r2SCAN, for the best-conducting or the mean polarisation predicts that intermetallic Mg₂InGa₄ [I4/mmm] has an energy of the lowest plasmon for the best-conducting or the mean polarisation of 13.09 eV. r2SCAN+rVV10, for the best-conducting or the mean polarisation predicts that barium bismuth oxide (Ba₃Bi₂O) [Cmcm] has an energy of the lowest plasmon for the best-conducting or the mean polarisation of 2.13 eV. r2SCAN, for the best-conducting or the mean polarisation gives praseodymium zinc germanide (Pr₂ZnGe₄) [Pnma] (remark: above a zero of ε1 at 2.96 eV that is too damped to count) an energy of the lowest plasmon for the best-conducting or the mean polarisation of 14.98 eV. r2SCAN, for the best-conducting or the mean polarisation gives aluminum zirconium nitride (AlZr₆N₈) [Fm3̄m] an energy of the lowest plasmon for the best-conducting or the mean polarisation of 1.94 eV. r2SCAN, for the best-conducting or the mean polarisation predicts that MgHf₃CN₃ [Pm3̄m] has an energy of the lowest plasmon for the best-conducting or the mean polarisation of 1.68 eV. r2SCAN, for the best-conducting or the mean polarisation gives Al20Si4P15 [Pmma] (remark: above a zero of ε1 at 1.02 eV that is too damped to count) an energy of the lowest plasmon for the best-conducting or the mean polarisation of 17.11 eV. r2SCAN+rVV10, for the best-conducting or the mean polarisation predicts that Ba3LaZr2Ti2N8 [Cm] has an energy of the lowest plasmon for the best-conducting or the mean polarisation of 0.97 eV. r2SCAN+rVV10, for the best-conducting or the mean polarisation predicts that Th₂SBr₂ [R3̄m] (remark: above a zero of ε1 at 2.33 eV that is too damped to count) has an energy of the lowest plasmon for the best-conducting or the mean polarisation of 13.77 eV. r2SCAN, for the best-conducting or the mean polarisation predicts that intermetallic CoGa₂ [Fm3̄m] (remark: above a zero of ε1 at 2.72 eV that is too damped to count) has an energy of the lowest plasmon for the best-conducting or the mean polarisation of 16.12 eV. r2SCAN, for the best-conducting or the mean polarisation predicts that RhTe [R-3m] (remark: above a zero of ε1 at 1.20 eV that is too damped to count) has an energy of the lowest plasmon for the best-conducting or the mean polarisation of 18.69 eV. r2SCAN+rVV10, for the best-conducting or the mean polarisation predicts that zirconium titanium nitride (ZrTiN₂) [R3̄m] (remark: above a zero of ε1 at 2.98 eV that is too damped to count) has an energy of the lowest plasmon for the best-conducting or the mean polarisation of 15.11 eV. r2SCAN, for the best-conducting or the mean polarisation gives intermetallic Ag₂ZnIn₇ [I4/mmm] an energy of the lowest plasmon for the best-conducting or the mean polarisation of 10.75 eV.